Simulation summary

Formula	Symmetry	Case	Method	Remark	Highest zone-center phonon [cm-1]
Ga2NP	R3m	-	r2SCAN meta-GGA	without LO-TO splitting	640
GaAl2N3	#119	under uniaxial strain of -4.5% in the [001] direction, other dimensions fixed	DFT (PBEsol)	without LO-TO splitting	790
InGa4Al3As8	#160	-	r2SCAN meta-GGA	without LO-TO splitting	382
CaCu	Cmcm	on the lattice of SrCu	SevenNet-0 (machine-learned potential)	without LO-TO splitting	175